Simulation summary

Compound	Symmetry	Method	Shear modulus μ [GPa]	Modulus of elasticity [GPa]
KCoGa$_4$	Pmma	r2SCAN+rVV10	27	66
ordered Hg$_{0.5}$Cd$_{0.5}$Te$_{0.25}$Se$_{0.75}$	P$\bar{4}$m2	r2SCAN+rVV10	13	36